First-principles data

UCuSb2 in P4/nmm | HSE06 | magnetic moment 0.59 μ_B/atom
MnPt$_{2}$Co$_{3}$ in C2/m, +0.75% strain applied along the [010] axis | r2SCAN (remark: doubtful) | atomic volume 13.3 Å³/atom
Co3Al2 in P4/mmm | LDA (VWN) | density of electronic states g(E) within roughly 0.2 eV on either side of the Fermi level 0.701 states/eV per atom | spin polarisation near the Fermi level -33.61 % | maximum local spin moment 1.771 μB
Zn$_{2}$SbTi$_{3}$O$_{8}$ in R-3m, lattice fixed to that of Zn$_{2}$SbNi$_{3}$O$_{8}$ | PBEsol+DMFT | largest long-lived d-shell local moment in the paramagnetic state 0.395 μB | largest instantaneous d-shell magnetic moment 1.356 μB | m*/m$_{band}$ 1.741
Zn2GeAs3 in Cm | MVS | density of electronic states g(E) within roughly 0.2 eV on either side of the Fermi level 0.353 states/eV per atom
HfTi3WC5 in R3m | vdW-DF-C09 | atomic volume 10.5 Å³/atom
Li$_{8}$TiSnO$_{8}$ in Amm2 | MACE-MPA-0 (machine-learned potential) | atomic volume 10.7 Å³/atom
C$_{13}$H$_{11}$Br$_{2}$N$_{2}$Sb in Cm, biaxial ε$_{∥}$ = +1.6%, (001) plane | r2SCAN (remark: doubtful) | orientationally averaged effective hole mass (harmonic average) 6.696 m_e
Sc$_{2}$FeRu$_{3}$C$_{2}$P$_{2}$ in Cm | PBEsol | density of electronic states g(E) within roughly 0.2 eV on either side of the Fermi level 0.397 states/eV per atom
C$_{6}$H$_{5}$BrN$_{2}$ in P-1 | EV93 | calculated lowest direct band-gap energy E$_{dir}$ 1.840 eV
LaPdIn$_{2}$Si in I4mm, shear strain of +5.4% between the [001] and [100] directions | PBEsol | density of electronic states g(E) within roughly 0.2 eV on either side of the Fermi level 0.298 states/eV per atom | strain-induced change in total energy 9.013 meV atom⁻¹ | shear stress 2.450 GPa
IrAgCu$_{2}$Al$_{4}$ in P3m1 | PBEsol | atomic volume 14.8 Å³/atom
SnGePb$_{6}$ in Pmm2, pressure: 1.5 GPa | r2SCAN | density of electronic states g(E) within roughly 0.2 eV on either side of the Fermi level 0.233 states/eV per atom
Ti3Ag3Ir2 in R-3m | LAK | calculated energy gap 0.00 eV
TaMo$_{2}$Si$_{3}$C$_{6}$ in P3m1 | SCAN (remark: doubtful: it includes the strain energy of another functional's geometry) | formation energy from the elements 0.15 eV per atom
Co5Cu3 in R-3m, +1.5% biaxial strain in the (0001) plane | r2SCAN | calculated energy gap 0.00 eV